{"formula": "diamond cubic Si", "sg": "Fd-3m", "case": "C on Si's site next to interstitial N, charge 0, spin 1/2, about C1 symmetry, nucleus: Si with 4 Si at 2.32 to 2.41 Å, 2.37 Å from the atom with the most spin", "xc": "DFT-HSE06", "remark": "the isotropic part lacks core polarization", "smallest-magnitude principal value of the ²⁹Si hyperfine tensor [MHz]": -41.0, "intermediate-magnitude principal value of the ²⁹Si hyperfine tensor [MHz]": -42.5, "silicon-29 hyperfine interaction along the principal axis of strongest coupling [MHz]": -51.5}